According to transition-state theory on optB88-vdW//r²SCAN+rVV10, bis(cyclopentadienyl)ruthenium adsorbed on pristine amorphous HfO2 (1.19 nm² supercell, gas pressure 10 Pa) (remark: not checked against measurements; one patch of a glass that a learned potential made) has a log10 of the equilibrium fractional coverage by the intact molecule, ignoring reactions (250 °C) of -2.7.

At the rev-vdW-DF2//r²SCAN+rVV10 level, the reaction Ru(acac)3 → C15H20O6Ru* + H* (by C-H scission; Ru(acac)3 = tris(acetylacetonato)ruthenium) at a full inhibitor layer of butanethiol (bound by BuSH → C4H9S* + ½ H2; 5.7 per nm²), less one molecule per cell, on bare Ru(0001) surface (1.57 nm² surface unit cell) (remark: not checked against measurements) shows a transition-state energy (relative to the separated reactants) of 1.08 eV, an activation barrier (from the adsorbed state) of 1.89 eV and a shift of the transition-state energy by the inhibitor (inhibited less uninhibited surface, each at its best site) of 3.97 eV.

According to transition-state theory on rev-vdW-DF2//r²SCAN+rVV10, the reaction HfCp(OMe)3 → Hf(C5H5)(OMe)2* + OMe* (HfCp(OMe)3 = (cyclopentadienyl)trimethoxohafnium) at a full inhibitor layer of acetic acid (bound by AcOH → C2H3O2* + ½ H2; 6.7 per nm²), less one molecule per cell, on bare Cu(111) surface (1.48 nm² supercell, gas pressure 10 Pa) (remark: not checked against measurements; the inhibitors move aside, over an unknown barrier; with estimated vibrations) has a Arrhenius activation energy of the reaction from the adsorbed state (250 °C) of 1.15 eV, a log10 of the rate constant of the reaction from the adsorbed state in s⁻¹ (250 °C) of -0.6, a log10 of the reverse rate constant in s⁻¹ (250 °C) of 2.0 and a log10 of the forward rate per site in s⁻¹, ignoring the reverse reaction (250 °C) of -9.9.

According to transition-state theory on r²SCAN+rVV10, H2 adsorbed on TiN(111), with a full layer of O in the places of the next N, and H on one O in three, carrying the product of O-H* + CoCp2 → O-Co(C5H5)* + CpH (0.93 nm² surface unit cell) (remark: not checked against measurements; the precursor's own reaction is doubtful) has a Arrhenius activation energy of molecular desorption (250 °C) of 0.00 eV, a log10 of the prefactor of molecular desorption in s⁻¹ (250 °C) of 12.7, a log10 of the rate constant of molecular desorption in s⁻¹ (150 °C) of 12.6, a log10 of the rate constant of molecular desorption in s⁻¹ (250 °C) of 12.7, a log10 of the rate constant of molecular desorption in s⁻¹ (350 °C) of 12.7 and a log10 of the rate constant of molecular desorption in s⁻¹ (450 °C) of 12.6.

According to r²SCAN+rVV10, HfCl4 adsorbed on a full inhibitor layer of aniline (bound by aniline → C6H6N* + ½ H2; 3.5 per nm²) on (110) face of tungsten with a half monolayer of atomic oxygen adsorbed in threefold hollow positions (2×1 periodicity) (1.70 nm² surface unit cell) (remark: not checked against measurements) has a molecular adsorption energy (negative if bound) of -0.45 eV.

At the transition-state theory on rev-vdW-DF2//r²SCAN+rVV10 level, the reaction O-H* + CoCp(CO)2 → O-Co(CO)2* + CpH (CoCp(CO)2 = dicarbonyl(cyclopentadienyl)cobalt) at a full inhibitor layer of acetic acid (bound by AcOH + OH* → C2H3O2* + H2O; 3.4 per nm²) on OH-terminated amorphous SiO2 (4.1 OH nm⁻²) (1.45 nm² supercell, gas pressure 10 Pa) (remark: not checked against measurements; from a constrained structure, not a true saddle; one patch of a glass that a learned potential made; the slab has a lower form; with estimated vibrations) shows a log10 of the rate constant of the reaction from the adsorbed state in s⁻¹ (250 °C) of -13.3.